Computed values

CaFe0.25Mg0.75Si2O6 (space group No. 15), disordered solid solution by r2SCAN+U → formation energy from the elements -3.2 eV/atom
HfO2 (space group Pca21), Mg on Hf's site next to Si on Hf's site by HSE06 hybrid DFT (remark: some electrons of Mg_Hf–Si_Hf(-4) may be the host's own; Mg_Hf–Si_Hf(-4) may not be converged) → total spin moment for q = -4 0 μB
CuCd2InS4 (space group I-42m), (101) surface, ending in half a plane of Cu over S, from the bulk band edges by r2SCAN meta-GGA → electron affinity 4.9 eV
In3AlSb4 (space group No. 121), Sb(Al), at the defect's most favorable μ limit by r2SCAN+rVV10 with HSE06 band edges → defect formation energy at the valence band maximum (q = +2) 0.52 eV, defect formation energy at the valence band maximum (q = +1) 0.85 eV, defect formation energy at the valence band maximum (q = 0) 1.52 eV, defect formation energy at the valence band maximum (q = -1) 2.80 eV, defect formation energy at the valence band maximum (q = -2) 4.10 eV
Ca2CrVO7(0 1 0) (space group No. 8), Ca-terminated, with 2 O beneath by r2SCAN+U → energy of occupied surface states above the valence band maximum 0.25 eV, direction-averaged surface stress (tensile positive) 0.2 N/m
TiO2 (space group No. 136), Ru(i) migration, rutile, q = +4, unpaired electrons: 2 by r2SCAN meta-GGA (remark: r2SCAN's barrier changed by -0.53 eV from the smaller supercell to the larger, so it may not be converged in the cell's size) → 2D migration barrier in the (0 0 1) plane 1.77 eV
C40 CrSi2(10-10) (space group No. 180), terminated by 2 Si, with Si beneath by r2SCAN meta-GGA → vacuum work function 4.6 eV; vs experimental value: CrSi2 (P6222): work function = 3.9 eV (approximate mid-value of reported values)
2H-WS2, Re(W)-Cl(S) associate by HSE06 hybrid DFT → (+/0) defect level above the top of the valence band 0.51 eV, (+/0) defect level below the bottom of the conduction band 1.00 eV
MgInAlTe₄ (space group #82), dysprosium incorporated on the indium sublattice, optimal growth conditions for forming the defect by r2SCAN+rVV10 with HSE06 band edges → defect formation energy at the valence band maximum (q = 0) 1.28 eV
Ta2O5(0 0 1) (space group No. 5), O-terminated, with Ta beneath by r2SCAN meta-GGA → direction-averaged surface stress (tensile positive) 2.0 N/m
SrB2O4 (space group No. 60) by r2SCAN with HSE06 band edges (remark: only lower bounds) → p-type limit of E_F − E_V 0.78 eV, n-type Fermi-level limit below the conduction band edge 1.14 eV
RuAsP (space group No. 31), Se(P), at the defect's most favorable μ limit by r2SCAN with HSE06 band edges (remark: further charges may be stable) → formation energy (E_F = E_g/2) 0.24 eV
BiSc(BO3)2 (space group No. 148), O(i), at the defect's most favorable μ limit by r2SCAN with HSE06 band edges (remark: further charges may be stable) → defect formation energy at the valence band maximum (q = +1) 2.45 eV, defect formation energy at the valence band maximum (q = 0) 3.08 eV, defect formation energy at the valence band maximum (q = -1) 4.63 eV, defect formation energy at the valence band maximum (q = -2) 5.74 eV
spinel NiRh2S4, nickel–rhodium anti-site defect pair, charge: 0 by r2SCAN meta-GGA → formation energy of a close antisite pair 0.62 eV
SiSe2 (space group No. 140), Se(Si) by HSE06 hybrid DFT (remark: further charges may be stable) → (0/−) defect level above the top of the valence band 1.65 eV, (0/−) defect level below the bottom of the conduction band 0.85 eV, (−/2−) defect level above the top of the valence band 2.18 eV, (−/2−) defect level below the bottom of the conduction band 0.33 eV
MgIn2N2(10-14) (space group No. 166), In-terminated, with N beneath, from the bulk band edges by r2SCAN meta-GGA → electron affinity 3.5 eV